r2SCAN + SOC run on monoclinic Sb2OSeS (C2/m) (remark: The undoped crystal's own electrons and holes change the coefficient by 10 μV/K or more up to 10¹⁸ per cm³ at 900 K, and the second set's often at heavier doping and lower temperature too. Those values hang on the gap, and on giving electrons and holes the same relaxation time. r2SCAN usually makes a gap too narrow. HSE06 gives these bands a gap of 1.57 eV) finished: largest principal value of the undoped σ/τ tensor at 600 K = 0.00024 ×10¹⁸ per Ω m s, largest principal value of the undoped σ/τ tensor at 900 K = 0.022 ×10¹⁸ per Ω m s, undoped conductivity-to-relaxation-time ratio in the second most conductive principal direction at 600 K = 3.2e-05 ×10¹⁸ per Ω m s, undoped conductivity-to-relaxation-time ratio in the second most conductive principal direction at 900 K = 0.0029 ×10¹⁸ per Ω m s, relaxation-time-normalized conductivity at 600 K (undoped, third-highest principal value) = 2.4e-05 ×10¹⁸ per Ω m s, relaxation-time-normalized conductivity at 900 K (undoped, third-highest principal value) = 0.0020 ×10¹⁸ per Ω m s
HSE06 + SOC run on tetragonal LaZnSbO (P4/nmm) finished: intrinsic electrical conductivity divided by the relaxation time at 300 K = 0.0011 ×10¹⁸ per Ω m s, intrinsic electrical conductivity divided by the relaxation time at 600 K = 0.11 ×10¹⁸ per Ω m s, intrinsic electrical conductivity divided by the relaxation time at 900 K = 0.68 ×10¹⁸ per Ω m s